wurtzite GaN in P63mc, interstitial W, in its lowest form at each charge by HSE06 (remark: not checked against measurements) => lowest principal elastic dipole moment at charge +3 and EF = Ev (positive sign: defect expands the lattice) 17.8 eV, intermediate principal value of the force dipole tensor (elastic dipole, positive for dilation of the crystal) in the +3 charge state, EF at the valence band top 30.7 eV, maximum principal elastic dipole, charge +3, EF − E_VBM = 0 (positive for expansion) 30.8 eV
beta-Si3N4 in P63/m, Si on N's site next to a vacancy of N, in its lowest form at each charge by DD-r2SCAN (remark: the supercell may bias an open shell's anisotropy; not checked against measurements) => lowest principal elastic dipole moment at charge +1 and EF = Ev (positive sign: defect expands the lattice) 5.0 eV, intermediate principal value of the force dipole tensor (elastic dipole, positive for dilation of the crystal) in the +1 charge state, EF at the valence band top 18.9 eV, maximum principal elastic dipole, charge +1, EF − E_VBM = 0 (positive for expansion) 26.6 eV
m-ZrO₂, complex formed by F on the O site and N on the O site (F_O–N_O), energetically preferred configuration in each charge state by HSEsol (remark: not checked against measurements) => minimum principal component of the elastic dipole tensor for q = 0 (positive = expansive) 0.3 eV, median of the three elastic dipole tensor eigenvalues for the defect with charge 0 (positive when the crystal tends to expand) 2.4 eV, largest eigenvalue of the defect force-dipole tensor at charge 0 (positive when the defect expands the lattice) 5.3 eV
o-HfO₂ in #29, Ti interstitial (Tiᵢ), in the lowest-energy configuration along its migration path by HSE06 (remark: depends on the cell's size; the supercell may bias an open shell's anisotropy; not checked against measurements) => lowest principal elastic dipole moment at charge +2 and EF = Ev (positive sign: defect expands the lattice) 19.2 eV, intermediate principal value of the force dipole tensor (elastic dipole, positive for dilation of the crystal) in the +2 charge state, EF at the valence band top 20.9 eV, maximum principal elastic dipole, charge +2, EF − E_VBM = 0 (positive for expansion) 34.1 eV